First-principles data

non-crystalline Ga-Zn oxide of metal composition Ga:Zn = 5:1, metal with a share of the trapped electrons at interstitial H (charge -1; with two electrons trapped on metals) by HSE06 ΔSCF on r2SCAN geometries (remark: not checked against measurements; a learned potential made the glass; some sites may ionize in a larger cell; most sites include a lasting rearrangement of the glass) → 1σ width of the Zn 2p core-level shift (CLS) distribution for the 9 sites where that species is Zn 0.44 eV